1. Mo3Ru2Cu in P4/mmm: PBEsol V/N 14.1 Å3/atom
2. dimagnesium silicate in Fd-3m, +1.5% uniaxial deformation along [111]: HSE06+BSE Eb (lowest direct exciton) 0.615 eV, refractive index at λ = 589 nm from the Bethe–Salpeter equation 1.745 [observed: unstrained Mg2SiO4 (forsterite): refractive index = 1.67 (at 589 nm, single value for birefringent crystal)]
3. digold sulfide in Pn-3m: HSE06 theoretical band-gap energy 3.01 eV
4. Cs2HgBr in Cmcm: r2SCAN unit-cell parameter a 5.216 Å, cell parameter along the b axis 29.94 Å, lattice constant c 5.238 Å, calculated density 4.436 g cm⁻³, ⟨dNN⟩ 3.474 Å, mean separation ⟨d⟩ between mercury and its 2 closest neighbors 3.003 Å
5. Pt2CuAl2 in P3m1: PBEsol N(E) within ~0.2 eV of EF 0.459 states/eV per atom, modulus of rigidity (Hill average) 33.43 GPa, E_VRH 93.99 GPa, C11 229.9 GPa, C12 140.4 GPa, C13 119.6 GPa
6. DyWO4 in Cmmm: PET-OMat-S (machine-learned potential) lowest ω_opt(Γ) (< 0 if imaginary) -48.28 cm⁻¹
7. Ga3PAsSb in Imm2: sX-LDA theoretical band-gap energy 0.70 eV
8. Zr3ScFe2Pd2 in I4mm: PBEsol+DMFT largest persistent d-electron local moment in the paramagnet 0.694 μ_B, highest instantaneous on-site magnetic moment of the d electrons 1.833 μ_B, QP mass enhancement 1.630